formula & space group & system & theory & result \\
\hline
ZrNiRh$_{2}$ & Pmmm & - & WC & density of states within about 0.4 eV of the Fermi level 0.983 states/eV per atom \\
C3H12AlN & R3m & at 2 GPa & HSE06+D3 & calculated smallest direct gap 6.836 eV \\